Cu4TiTe4 in I-42m, +1.5% uniaxial strain along [110]; r2SCAN meta-GGA; ε(0): 12.6
TaIrO4 in I41md, tetragonal; HSE06 hybrid DFT; formation energy from the elements: -1.97 eV atom⁻¹
LaKO2 in R3m, rhombohedral; DFT (PBEsol) (remark: doubtful); orientationally averaged effective hole mass (harmonic average): 2.705 m_0
GaPtNb in F-43m, cubic; PET-OMat-S (machine-learned potential); formation energy from the elements: -0.59 eV atom⁻¹